Formula & Space group & Functional & Remark & V/N [Å^3/atom] \\
\hline
Au1 Cu1 Pd6 Sn4 & #164 & MACE-MPA-0 (machine-learned potential) & - & 17.3 \\
Al3 Ni3 Pt1 Ru1 & #38 & MACE-MPA-0 (machine-learned potential) & - & 12.8 \\
As3PSe6 & Cm & PET-OMat-S+D3(BJ) (machine-learned potential) & - & 22.8 \\
Bi1 S1 Sc2 & #166 & r2SCAN+SOC & - & 21.9 \\
Sc5Ag4Si & P4/mmm & PBEsol & - & 18.9 \\
La1 Li1 Sn2 & #63 & SevenNet-l3i5 (machine-learned potential) & - & 25.6 \\
FeIrPt6 & I4/mmm & r2SCAN & - & 14.8 \\
Ge1 Sc1 Se3 & #36 & vdW-DF2 & - & 28.6 \\
InGaN2 & Pmc21 & PBEsol & - & 13.3 \\
Al3 Ga1 Mn3 O12 Y1 & #148 & HSE06 & not the ground state & 9.3 \\
Mg4ScRh5 & P4/mmm & r2SCAN & - & 15.1 \\
Ba1 Li2 S1 Se3 Si1 & #8 & LDA & - & 22.9 \\